First-principles data

c-boron arsenide (+2.4% biaxial strain in the (111) plane, other dimensions held) was studied in DFT (PBEsol), where its conduction-band effective mass equals 0.31 m_0. Within PBE+D3(BJ), BeTe (F-43m) (-1% uniaxial strain along [111]) is found to have a conduction-band effective mass of 0.28 m_0. Within DFT (PBE), ordered Cd0.5Zn0.5S (P-4m2, tetragonal) is found to have a conduction-band effective mass of 0.14 m_0. Within PBE+D3(BJ), rock-salt silver chloride (Fm-3m, cubic) is found to have a conduction-band effective mass of 0.27 m_0. As measured, AgCl (Fm-3m) has an electron mass of 0.43 m_e (polaron mass, cyclotron resonance).